Task: estimate the PBEsol result for LaPtGa2 in Cmmm (-1.5% biaxial strain in the (010) plane).
Answer: density of states within about 0.2 eV of the Fermi energy 0.556 states/eV per atom, strain energy per atom 5.884 meV per atom and ⟨σ_∥⟩ (tension positive) -2.957 GPa